When an O atom (bonded to 2 Ga and 1 Zn; 3.00 Å from the defect) at interstitial H (charge -1; as H on metal; nearest metals Ga at 1.7 Å, Zn at 1.7 Å, Zn at 2.8 Å, Ga at 3.1 Å and Zn at 3.2 Å) in amorphous form of InGaZnO4 is calculated with HSE06 on r2SCAN geometries (remark: such values missed their lab check; a learned potential made the glass; usually not the lowest form at this charge; the sign means little, as η is near 1), the C_Q(¹⁷O) is -2.92 MHz.